When Ge2VSbTe5 [P3m1] is calculated with r²SCAN+rVV10, the density of states within about 0.2 eV of the Fermi level is 0.393 states/eV per atom, the spin polarisation near the Fermi level is 84.62 % and the largest spin moment on one atom is 2.316 μB.
We ran r2SCAN on LuPtIn2 [P4/mmm] and found that its density of states within about 0.2 eV of the Fermi level is 0.501 states/eV per atom and its mean Fermi velocity is 7.403 10⁵ m/s.
We ran LDA on RuIr5 [C2/m] (uniaxially strained by -2.4% along [001]) and found that its density of states within about 0.2 eV of the Fermi level is 0.816 states/eV per atom, its energy relative to the unstrained cell is 17.18 meV/atom and its uniaxial stress, positive in tension is -16.90 GPa.
When B31 nickel monosilicide (+3% (001) biaxial strain) is calculated with PBEsol, the density of states within about 0.2 eV of the Fermi level is 0.257 states/eV per atom and the mean in-plane stress, positive in tension is 7.830 GPa.
We ran r2SCAN on B2 ScPt [Pm-3m] and found that its density of states within about 0.2 eV of the Fermi level is 0.515 states/eV per atom and its mean Fermi velocity is 8.497 10⁵ m/s.
When SbAgSn2Al2 [P-6m2] (at the lattice parameters of SbAgSn2In2) is calculated with PBEsol (remark: doubtful: the k-mesh, or the interpolation on it, may be too coarse), the density of states within about 0.2 eV of the Fermi level is 0.388 states/eV per atom.
We ran WC on L12 PtNi3 (at the lattice parameters of PtCu3) (remark: doubtful) and found that its density of states within about 0.2 eV of the Fermi level is 1.661 states/eV per atom and its mean Fermi velocity is 2.312 10⁵ m/s.
We ran PBEsol on hcp ruthenium [P6_3/mmc] and found that its density of states within about 0.2 eV of the Fermi level is 0.791 states/eV per atom, its mean Fermi velocity is 6.595 10⁵ m/s and its melting point is 2751 K. Measurements on it find a melting point of 2310 °C, or 2583 K (cph).
When AgInTe2 [R3m] is calculated with PBEsol, the density of states within about 0.2 eV of the Fermi level is 0.183 states/eV per atom.
When As2P5Cl3 [Cm] is calculated with PBE+D3(BJ), the density of states within about 0.2 eV of the Fermi level is 0.230 states/eV per atom.
We ran PBEsol on BaIrAgIn2 [I4mm] (uniaxially strained by -0.5% along [110]) and found that its density of states within about 0.2 eV of the Fermi level is 0.577 states/eV per atom, its energy relative to the unstrained cell is 0.109 meV/atom and its uniaxial stress, positive in tension is -0.197 GPa.
We ran LDA on SnReS2Se2 [P3m1] (+1.5% (0001) biaxial strain) and found that its density of states within about 0.2 eV of the Fermi level is 0.427 states/eV per atom.
When HfSe2 [P63/mmc] is calculated with LDA (remark: doubtful), the density of states within about 0.2 eV of the Fermi level is 0.212 states/eV per atom.
We ran PW91 on fcc nickel and found that its density of states within about 0.2 eV of the Fermi level is 1.690 states/eV per atom, its mean Fermi velocity is 2.815 10⁵ m/s, its spin polarisation near the Fermi level is -79.36 % and its largest spin moment on one atom is 0.636 μB. In the lab, it shows an ordered moment of 0.6 μB (fcc, for Ni, 0 K, neutron diffraction).
When Co3PdTe4 [P2/m] is calculated with LDA (remark: doubtful), the density of states within about 0.2 eV of the Fermi level is 0.931 states/eV per atom.
When ordered In0.5Al0.5 [R-3m] is calculated with LDA (remark: doubtful: it relaxed to a cell whose proportions differ from the given one's by over 8%), the density of states within about 0.2 eV of the Fermi level is 0.377 states/eV per atom and the mean Fermi velocity is 14.68 10⁵ m/s.
When hexagonal vanadium diboride is calculated with r2SCAN, the density of states within about 0.2 eV of the Fermi level is 0.381 states/eV per atom, the mean Fermi velocity is 5.062 10⁵ m/s, the shear modulus (Hill average) is 254.3 GPa, the Young's modulus (Hill average) is 593.6 GPa, the elastic constant C11 is 718.9 GPa and the elastic constant C12 is 125.7 GPa. In the lab, it shows a Young's modulus of 510 GPa.
When CoCu [Cmmm] is calculated with PBEsol, the density of states within about 0.2 eV of the Fermi level is 0.982 states/eV per atom, the mean Fermi velocity is 3.321 10⁵ m/s, the spin polarisation near the Fermi level is -66.90 % and the largest spin moment on one atom is 1.688 μB.
We ran LDA on FePdCo2 [I4/mmm] (+2.4% biaxial strain in the (001) plane) and found that its density of states within about 0.2 eV of the Fermi level is 1.123 states/eV per atom, its mean Fermi velocity is 2.901 10⁵ m/s, its spin polarisation near the Fermi level is -70.16 % and its largest spin moment on one atom is 2.673 μB.
When Ag3In4Sb [Pm] (+0.75% shear strain between [100] and [010]) is calculated with PBE, the density of states within about 0.2 eV of the Fermi level is 0.362 states/eV per atom.
When LaRu3Si2 [P6/mmm] is calculated with optB86b-vdW, the density of states within about 0.2 eV of the Fermi level is 0.882 states/eV per atom.
When fcc titanium is calculated with revTPSS, the density of states within about 0.2 eV of the Fermi level is 1.623 states/eV per atom, the mean Fermi velocity is 3.506 10⁵ m/s, the shear modulus (Hill average) is 42.69 GPa, the Young's modulus (Hill average) is 114.2 GPa, the elastic constant C11 is 146.0 GPa and the elastic constant C12 is 102.4 GPa. When Ti (P63/mmc) is measured, the Young's modulus is 107 GPa (in tension). When Ti (phase not stated) is measured, the shear modulus is 44 GPa (298 K, from measured Young's modulus and Poisson's ratio, impulse excitation).
When ZrNbW2N4 [Pmm2] (-0.5% biaxial strain in the (001) plane) is calculated with r2SCAN, the density of states within about 0.2 eV of the Fermi level is 0.237 states/eV per atom, the energy relative to the unstrained cell is 1.211 meV/atom and the mean in-plane stress, positive in tension is -3.410 GPa.
When TiTaCo6 [P4/mmm] is calculated with LDA, the density of states within about 0.2 eV of the Fermi level is 1.297 states/eV per atom and the largest spin moment on one atom is 0.000 μB.